Calculated properties

r2SCAN gives Sc$_4$CoAu$_3$ (space group No. 123) a Fermi-level DOS including spin-orbit effects of 0.51 per eV per atom.
r²SCAN+rVV10 gives Cd2PAt (space group I-42d) a main component V$_{zz}$ of the EFG tensor at Cd of -25.7 ×10²¹ V/m², an EFG asymmetry parameter η at the Cd site of 0.33, a main component V$_{zz}$ of the EFG tensor at P of 0.72 ×10²¹ V/m², an EFG asymmetry parameter η at the P site of 0.00, a main component V$_{zz}$ of the EFG tensor at At of -15.9 ×10²¹ V/m² and an EFG asymmetry parameter η at the At site of 0.00.
r2SCAN predicts that Ir-193 Moessbauer spectrometry of TaWIr$_6$ (space group No. 123) has a ⟨δ⟩ relative to Ir metal of 0.39 mm/s.
r2SCAN predicts that SrMg3Pd2 (space group P6/mmm) has a real part of the dielectric constant at a wavelength of 633 nm of -12 and an imaginary permittivity ε″ at 633 nm of 5.3.
r2SCAN predicts that dipotassium fluorophosphate (space group No. 62) has an E$_g$ (r2SCAN, no SOC) of 5.34 eV.
r2SCAN predicts that Zr$_2$RuAl$_3$ (space group No. 166) has a Ru–Al nearest-neighbor distance of 2.61 Å and a Zr–Al nearest-neighbor distance of 3.02 Å.
r²SCAN+rVV10 gives C$_{12}$H$_{11}$N$_2$O$_8$V (space group No. 11) an electron effective mass of 3.30 m_e.
r2SCAN predicts that Ti$_2$V$_2$Ir (space group No. 139) has an intraband plasma frequency of 3.23 eV, a Fermi velocity v$_F$ (rms) of 2.75 ×10⁵ m/s, a ρλ of 14.3 ×10⁻¹⁶ Ω m², a smallest principal plasma frequency of 2.07 eV, a largest principal plasma frequency of 3.67 eV and a product of bulk resistivity and mean free path (ρ$_{0λ}$) along the optimal axis of 11.1 ×10⁻¹⁶ Ω m².